DFT results

PBEsol predicts that the band of the antisymmetric Ge-H stretch of GeH3 bonded to Ge (mixed with the antisymmetric Ge-H stretch of GeH3 bonded to Si; 2 modes per cell) at the reacting site after the step Ge2H6(g) → GeH3* + GeH3* (at the two atoms of one dimer (bare Si and bare Ge)) on Si(001)-2×1 with adsorbed H on all spectator sites (simulation cell of 2.4 nm²) (remark: the product may have lower forms) has a harmonic vibrational frequency (intensity-weighted average) of 2087 1/cm. rev-vdW-DF2 gives the band of the Hf-Cl stretch of Cl bonded to Hf and Ir (one mode per cell) at the reacting site after the step HfCl4 → HfCl3* + Cl* on clean (111) surface of iridium (simulation cell of 1.0 nm²) (remark: such values missed their lab check in r2SCAN+rVV10; the product may have lower forms) an ω_harm of 311 1/cm. r²SCAN+rVV10 gives the band of the bend of CH bonded to two C and Ru (mixed with the C-C stretch of CH bonded to two C and Ru; the 4th highest in wavenumber of 7 such; 2 modes per cell) at the reacting site after the step Ru(chd)(CO)3 → Ru(chd)(CO)2* + CO (chd = 1,3-cyclohexadiene) on hydroxylated alpha-Al2O3 (0001) carrying 15.3 × 10¹⁴ bridging OH/cm² (simulation cell of 1.4 nm²) (remark: such values missed their lab check in r2SCAN+rVV10; the product may have lower forms) a harmonic vibrational frequency (intensity-weighted average) of 1106 1/cm. PBEsol gives the band of the Hf-O stretch of OH bonded to three Hf (mixed with the symmetric Hf-O stretch of OH bonded to two Hf; the higher in wavenumber of 2 such; one mode per cell) at the reacting site before the step O-H* + O-HfCl3* → (O)2HfCl2* + HCl (earlier: HfCl4 binds at O-H and loses Cl as HCl; one surface proton had also moved) on hydroxyl-covered monoclinic HfO2(001) with 7.6 bridged OH groups per nm² (simulation cell of 1.1 nm²) (remark: such values missed their lab check in r2SCAN+rVV10; less sure, as it couples to atoms that were held) an ω_harm of 493 1/cm. r2SCAN predicts that the N interstitial in cubic diamond (carbon) (charge -1, C2v symmetry, local vibrational mode: the 2nd highest of 2) has a harmonic vibrational wavenumber of 1490 1/cm and a ν̃_harm (¹⁴N → ¹⁵N at the defect's N) of 1463 1/cm. HSE06 at r²SCAN's lattice gives P on N's site next to interstitial N in wurtzite GaN (P63mc) (charge -1, C1 symmetry, local vibrational mode: the 2nd highest of 3 found about its light atoms, in a phonon gap) (remark: its lab check passed, but had no case like this) a harmonic vibrational wavenumber of 403 1/cm. r2SCAN gives a defect pair of Sn-site Nb and O-site N in rutile stannic oxide (P4_2/mnm, tetragonal) (charge 0, Cs symmetry, local vibrational mode: the only one, mainly a stretch of Nb-N) (remark: its lab check passed, but had no case like this) a harmonic vibrational wavenumber of 892 1/cm and a ν̃_harm (¹⁴N → ¹⁵N at the defect's N) of 868 1/cm. PBEsol gives Mo on W's site next to interstitial H in 2H-WSe2 (P63/mmc) (2H polytype, at the measured lattice, charge +1, Cs symmetry, local vibrational mode: the 2nd highest of 3 found about its light atoms) a harmonic vibrational wavenumber of 1350 1/cm. r²SCAN+rVV10 gives a loss peak (mostly the O-H stretch of hydrogen-bonded OH bonded to Si; the lower in wavenumber of 2 such) in the infrared difference spectrum (after less before, reacting groups only, field normal to the surface, 20 cm-1 line width) of the step Hf-O-H* + GaMe3 → Hf-O-GaMe2* + CH4 (earlier: HfCl4 binds at O-H and loses Cl as HCl, then H2O replaces the grafted group's Cl with OH, releasing HCl (three times)) on α-cristobalite SiO2(101) surface with 4.9 single silanol groups per nm² (simulation cell of 1.6 nm²) (remark: such values missed their lab check in r2SCAN+rVV10; the product may have lower forms) an ω_harm of 3331 1/cm. r2SCAN predicts that a defect pair of In-site Sn and antisite P on the In sublattice in zinc-blende indium(III) phosphide (F-43m, cubic) (charge +1, Cs symmetry, local vibrational mode: the 11th highest of 11, in a phonon gap) (remark: its lab check passed, but had no case like this) has a harmonic vibrational wavenumber of 190 1/cm. r²SCAN+rVV10 gives the band of the scissor of NH2 bonded to Ru and Si (one mode per cell) at the reacting site after the step Ru(chd)(CO)3 → Ru(chd)(CO)2* + CO (chd = 1,3-cyclohexadiene) on β-Si3N4(0001) surface terminated with 6.0 NH2 and 6.0 NH per nm² (simulation cell of 1.5 nm²) (remark: such values missed their lab check in r2SCAN+rVV10; the product may have lower forms) an ω_harm of 1587 1/cm and an ω_harm (D in place of H) of 1168 1/cm. PBEsol predicts that the band of the C-H stretch of CH2 bonded to C and two Ru (the lower in wavenumber of 2 such; 2 modes per cell) at the reacting site after the step Et* → CH2=CH2* + H* (earlier: Et is adsorbed alone) on clean (0001) surface of ruthenium (simulation cell of 1.0 nm²) (remark: such values missed their lab check in r2SCAN+rVV10; the product may have lower forms) has a harmonic vibrational frequency (intensity-weighted average) of 2287 1/cm. PBEsol gives the band of the bend of OH bonded to Ga (the higher in wavenumber of 2 such; one mode per cell) at the reacting site before the step O-H* + HfCl4 → O-HfCl3* + HCl on amorphous InGaZnO4 with 6.9 OH per nm² (1.2 nm² cell) (remark: such values missed their lab check in r2SCAN+rVV10; one small patch, and a learned potential made the glass) an ω_harm of 1018 1/cm. r²SCAN+rVV10 predicts that the band of the symmetric N-C stretch of CH3 bonded to N (one mode per cell) at the reacting site after the step SiMe3(NMe2) → SiMe3* + NMe2* on clean (111) surface of copper (simulation cell of 0.9 nm²) (remark: such values missed their lab check in r2SCAN+rVV10; the product may have lower forms) has an ω_harm of 920 1/cm and an ω_harm (D in place of H) of 809 1/cm. HSE06 at r²SCAN's lattice gives a defect pair of the H interstitial and the H interstitial in CuAu-I ordered In0.5Ga0.5As (P-4m2, tetragonal) (In and Ga in alternate (001) planes (the real alloy is mostly random), charge 0, Cs symmetry, local vibrational mode: the 3rd highest of 4, mainly a rattling of the whole H2 molecule) a harmonic wavenumber for a supercell of 64 lattice sites with single-k-point sampling of 652 1/cm. r²SCAN+rVV10 predicts that the band of the antisymmetric deformation of CH3 bonded to Si (6 modes per cell) at the reacting site after the step S-H* + SiMe3(NMe2) → S-SiMe3* + HNMe2 on H2S-covered zinc-blende ZnS(110) (one molecule per topmost Zn, degree of dissociation into SH and H equal to 1/3) (simulation cell of 1.2 nm²) (remark: the product may have lower forms) has a harmonic vibrational frequency (intensity-weighted average) of 1434 1/cm and an ω_harm (D in place of H) of 1036 1/cm. HSE06 at r²SCAN's lattice predicts that S on As's site next to interstitial H in zinc-blende GaAs (F-43m) (charge 0, C3v symmetry, local vibrational mode: the 2nd highest of 4, a bend or wag of H across its bond to Ga, 2-fold degenerate) has a harmonic wavenumber for a supercell of 64 lattice sites with single-k-point sampling of 790 1/cm. r²SCAN+rVV10 predicts that the band of the rock of CH2 bonded to C and two Rh (one mode per cell) at the reacting site before the step Et* + H* → C2H6 (earlier: C2H6 dissociates at a bond to H) on clean (111) surface of rhodium (simulation cell of 1.0 nm²) (remark: such values missed their lab check in r2SCAN+rVV10) has an ω_harm of 569 1/cm and an ω_harm (D in place of H) of 425 1/cm. r²SCAN+rVV10 predicts that a gain peak (mostly the rock of CH3 bonded to N; the 3rd highest in wavenumber of 3 such) in the infrared difference spectrum (after less before, reacting groups only, field normal to the surface, 20 cm-1 line width) of the step Hf(NMe2)4 → Hf(NMe2)3* + NMe2* on clean AlN(10-10) (simulation cell of 0.9 nm²) (remark: the product may have lower forms) has an ω_harm of 1081 1/cm. PBEsol at r²SCAN's lattice predicts that a defect pair of P-site O and P-site O in 3C-gallium(III) phosphide (charge -2, C1 symmetry, local vibrational mode: the 3rd highest of 5, shared by the defect's O and O) (remark: the cell may be too small) has a harmonic wavenumber for a supercell of 64 lattice sites with single-k-point sampling of 445 1/cm. RPBE at r²SCAN's lattice predicts that a defect pair of the H interstitial and the B vacancy in zinc-blende boron nitride (charge -1, C1 but nearly C3v symmetry, local vibrational mode: the highest of 2, mainly a stretch of N-H) has a harmonic vibrational wavenumber of 2977 1/cm. HSE06 at r²SCAN's lattice predicts that a defect pair of the Zn vacancy and Zn-site Al in sphalerite zinc(II) selenide (charge -1, Cs symmetry, local vibrational mode: the 3rd highest of 3) has a harmonic wavenumber for a supercell of 64 lattice sites with single-k-point sampling of 341 1/cm. r²SCAN+rVV10 gives the band of the bend of CH bonded to two C and two Mo (mixed with the C-C stretch of CH bonded to two C and two Mo; C-C stretch of CH bonded to two C and Mo; the 2nd highest in wavenumber of 7 such; one mode per cell) at the reacting site before the step C5H5* + H* → CpH (earlier: CpH dissociates at a bond to H) on clean (110) surface of molybdenum (simulation cell of 1.1 nm²) (remark: such values missed their lab check in r2SCAN+rVV10) an ω_harm of 1289 1/cm. PBEsol predicts that the band of the antisymmetric deformation of CH3 bonded to Si (6 modes per cell) at the reacting site after the step SiMe3(NMe2) → SiMe3* + NMe2* on clean (111) surface of aluminum (simulation cell of 1.1 nm²) (remark: such values missed their lab check in r2SCAN+rVV10; the product may have lower forms) has a harmonic vibrational frequency (intensity-weighted average) of 1371 1/cm. rev-vdW-DF2 predicts that the band of the symmetric C-H stretch of CH3 bonded to N (6 modes per cell) at the reacting site after the step Si-H* + Hf(NMe2)4 → Si-Hf(NMe2)3* + HNMe2 on 4H-SiC(0001), with one H on each top Si atom (1.0 nm² cell) (remark: the product may have lower forms) has a harmonic vibrational frequency (intensity-weighted average) of 2863 1/cm. PBEsol gives the band of the C-H stretch of CH bonded to two C and W (the 2nd highest in wavenumber of 3 such; one mode per cell) at the reacting site after the step aniline → NHPh* + H* (aniline dissociates at a bond to H) on clean (110) surface of tungsten (simulation cell of 1.1 nm²) (remark: such values missed their lab check in r2SCAN+rVV10; the product may have lower forms) an ω_harm of 3044 1/cm. r2SCAN predicts that a defect pair of Zn-site Al and Zn-site Al in cubic zinc telluride (ZnTe) (F-43m, cubic) (charge 0, Cs symmetry, local vibrational mode: the 2nd highest of 5) has a harmonic vibrational wavenumber of 307 1/cm and a harmonic wavenumber for a supercell of 64 lattice sites with single-k-point sampling of 301 1/cm. PBEsol gives the band of the scissor of PH2 bonded to Si (one mode per cell) at the reacting site after the step PH3(g) → PH2* + H* (at the two atoms of one dimer (bare Si and bare Si)) on clean Si0.25Ge0.75(001)(2×1) (simulation cell of 2.5 nm²) (remark: the product may have lower forms) an ω_harm of 1025 1/cm. RPBE at r²SCAN's lattice gives Ti on Hf's site next to interstitial H in HfZrO4 (Pc) (polar orthorhombic phase, Hf and Zr in alternate (001) planes, charge 0, C1 symmetry, local vibrational mode: the highest of 3, mainly a stretch of O-H) a harmonic vibrational wavenumber of 3529 1/cm.